Computed values

Formula; Symmetry; Case; Theory; Result
Sn3PtS4Se4; #156; -; rVV10; calculated gap between filled and empty levels 0.166 eV
Y2BiSbO8; Cmmm; neutral O vacancy (next to 1 Sb and 2 Y), 24-atom cell; HSEsol; calculated gap between filled and empty levels 1.050 eV
In3AlAs2Sb2; Fmm2; neutral As vacancy, 32-atom cell; MS-B86bl; calculated gap between filled and empty levels 0.000 eV
Zr2TiPdNi3As4; P1; -; vdW-DF3-opt2; calculated gap between filled and empty levels 0.000 eV
CaAuAs; P31m; neutral Au vacancy, 27-atom cell; LAK; calculated gap between filled and empty levels 0.000 eV
In6GaSb7; #1; -; GGA-PBEsol; calculated gap between filled and empty levels 0.015 eV
Ta3Al2C; #213; F_C center, 1/4 substitution; r2SCAN+rVV10+SOC; calculated gap between filled and empty levels 0.000 eV
GeSi13; #160; neutral V_Si center (site 2 of 13), 42-site supercell; GFN1-xTB (tight binding); calculated gap between filled and empty levels 0.000 eV
Ga6P2AsSb3; #1; neutral Ga_i center, 24-site supercell; optB88-vdW; calculated gap between filled and empty levels 0.000 eV
ZnVF5; #15; -; r2SCAN0; "calculated gap between filled and empty levels 4.958 eV; largest spin moment on one atom 1.884 μB"
In6AlN7; R3m; Ga substituting for Al, 1 in 4; GGA-PBEsol; calculated gap between filled and empty levels 0.000 eV
Cd8S3Se5; #156; As_Se center (site 2 of 5), 1/15 substitution; HSE; calculated gap between filled and empty levels 0.000 eV
ReO3-type WO3; -; Ag_W center, 1/8 substitution; MS1; calculated gap between filled and empty levels 0.000 eV
Ga4NAs3; #6; Si_N center, 1/4 substitution; HSE; calculated gap between filled and empty levels 0.000 eV
MgFe2P2O8; #1; neutral Mg_i center, 26-site supercell; TASK; calculated gap between filled and empty levels 0.368 eV
L12 Pd3Sn; #221; Rh_Sn center, 1/8 substitution; HSE; calculated gap between filled and empty levels 0.000 eV
MnFe2Al; I4/mmm; -; N12; calculated gap between filled and empty levels 0.073 eV
MgHg3Se2Te2; Cmm2; S substituting for Se, 1 in 8; DFT-LDA; calculated gap between filled and empty levels 0.000 eV
In5Al2P4Sb3; #8; neutral V_In center (site 1 of 5), 42-site supercell; r²SCAN; calculated gap between filled and empty levels 0.000 eV
Sn5GeSe6; #12; neutral Sn_Se center (site 2 of 2), 36-site supercell; HSE; calculated gap between filled and empty levels 0.000 eV
Te3Se4; C2/m; Sb substituting for Se (4-fold site), 1 in 20; BEEF-vdW; calculated gap between filled and empty levels 0.000 eV
InGa5PSb5; P3m1; neutral In-on-Ga antisite (site 3 of 5), 36-atom cell; HSE03; calculated gap between filled and empty levels 0.000 eV
ilmenite-type LiNbO3; R-3; Zn substituting for Nb, 12.5% Zn; DD-r2SCANH; "calculated gap between filled and empty levels 3.068 eV; net spin moment of the cell 3 μB; largest spin moment on one atom 0.765 μB"
WSSe; #6; neutral V_W center (next to 2 S and 4 Se), 24-site supercell; rSCAN; calculated gap between filled and empty levels 0.072 eV